First-principles data

monoclinic TiPt2Zn2(1 1 0) surface (C2/m), film thickness 9.8 Å
functional: r2SCAN
average nearest-neighbor distance: 2.570 angstrom
separation of the film's two opposite outermost atomic planes: 8.864 angstrom
closest atom–atom distance: 2.502 angstrom

VRuRhZn (F-43m), (110) surface, 6.3 Å film
functional: r2SCAN
average nearest-neighbor distance: 2.490 angstrom
separation of the film's two opposite outermost atomic planes: 4.978 angstrom
closest atom–atom distance: 2.437 angstrom

rhombohedral Li4BaBi2(10-10) surface (R-3m), film thickness 5.6 Å
functional: r2SCAN
average nearest-neighbor distance: 2.830 angstrom
closest atom–atom distance: 2.489 angstrom

hexagonal Ti2TaCu6(10-10) surface (P6/mmm), film thickness 12.6 Å
functional: r2SCAN
average nearest-neighbor distance: 2.475 angstrom
separation of the film's two opposite outermost atomic planes: 10.59 angstrom
closest atom–atom distance: 2.408 angstrom